DFT results

Calculations on P_i in cubic Fe2Pd (Fd-3m, no. 227) with r2SCAN meta-GGA yield a single-atom phosphorus binding energy in the host of -0.98 eV, a ΔV on adding one P atom of 18.4 Å^3 and a M_tot(host cell + one P atom) − M_tot(host cell) of -1.27 μB.
Calculations on P_i in L12 ScAl3 with r2SCAN meta-GGA (remark: with the framework broken) yield a single-atom phosphorus binding energy in the host of -1.88 eV.